| formula | space group | case | method | remark | electron affinity (EA) [eV] |
|---|---|---|---|---|---|
| Br2Sr2Te | #164 | (11-20) surface, 7.1 Å thick layer | TASK | - | 0.57 |
| Pb6STe5 | #164 | (10-10) surface, 11.7 Å thick layer | r²SCAN | - | 4.11 |
| Al2Se4Te | #87 | (100) surface, 11.2 Å thick layer | HSE | - | 4.62 |
| MoO6TaV | #113 | (101) surface, 8.3 Å thick layer | WC | - | 4.46 |
| La2SnO5 | Pbam | (010) surface, 9.7 Å film | r2SCAN+rVV10 | - | 1.63 |
| Pt3S4Se4V | - | free-standing 2D crystal | r2SCAN+rVV10 | doubtful | 5.30 |
| ordered In0.2Ga0.8P | #160 | (11-20) surface, 7.8 Å thick layer | DFT-LDA | - | 4.38 |
| CoLa2MnO6 | #14 | (010) surface, 10.8 Å thick layer | r²SCAN | - | 4.27 |
| chalcopyrite GaAlAs2 | I-42d | (110) surface, 10.0 Å film | HISS+SOC | - | 4.20 |
| NiO6V2 | #38 | (010) surface, 10.7 Å thick layer | mBEEF | - | 6.63 |
| LaAgPb | P63mc | (11-20) surface, 4.9 Å film | HISS+SOC | - | 3.60 |
| LaTaN2O | Pbcm | (010) surface, 8.4 Å film | TM | - | 3.22 |
| H2HfSe | #166 | free-standing 2D crystal, 2-layer slab | HSE12s+SOC | - | 4.59 |
| W2S3Te | - | Se substituting for S (site 2 of 3) in a sheet, 4.17% Se | r²SCAN | doubtful | 4.37 |
| S2Ti | #186 | free-standing 2D crystal, 2-layer slab | r²SCAN | - | 5.81 |
| Ge2O6SnZn | #15 | (010) surface, 10.2 Å thick layer | HSE | - | 3.63 |